Calculated properties

compound & symmetry & method & theoretical widest gap near the Fermi level [eV] & theoretical gap between filled and empty levels [eV] \\
\hline
rhombohedral HgZn3S4 & R3m & DFT-HSE06 & 1.339 & 1.339 \\